DFT results

With SevenNet-l3i5+D3(BJ) (machine-learned potential), we obtain for Mg₃ZnO₄ in P3m1 a formation energy from the elements of -2.38 eV/atom.

With PET-MAD-S 1.6 (machine-learned potential), we obtain for LaYRhGe in Amm2 a formation energy from the elements of -0.94 eV/atom.

Calculations on La₃Y₂LuSb₃Bi₃ in Cm with PBEsol yield a formation energy from the elements of -1.08 eV/atom.

Calculations on Hf2ZrNbN4 in P4mm with PBEsol yield a formation energy from the elements of -1.72 eV/atom.

With rSCAN, we obtain for ScPdCoIn in F4̄3m (remark: doubtful: it includes the strain energy of another functional's geometry) a formation energy from the elements of -0.57 eV/atom.

Calculations on Sr2LiO2Br in R-3m with PBEsol yield a formation energy from the elements of -2.38 eV/atom.

Calculations on La₅YAu₄Li₂ in I4mm with MACE-MPA-0 (machine-learned potential) yield a formation energy from the elements of -0.51 eV/atom.

With LDA, we obtain for Mg2ZnCdTe4 in Pm (remark: doubtful: it includes the strain energy of another functional's geometry) a formation energy from the elements of -0.58 eV/atom.

With r2SCAN, we obtain for GaSnO₃ in P3̄1m a formation energy from the elements of -1.74 eV/atom.

Calculations on BaNbSbO₆ in Cm with MACE-MPA-0+D3(BJ) (machine-learned potential) yield a formation energy from the elements of -2.45 eV/atom.

Calculations on La₂Mn₂O₃Te₂ in Immm with PBEsol yield a formation energy from the elements of -1.99 eV/atom.

With PET-OMAD-S (machine-learned potential), we obtain for InGaS2 in I4/mcm a formation energy from the elements of -0.55 eV/atom.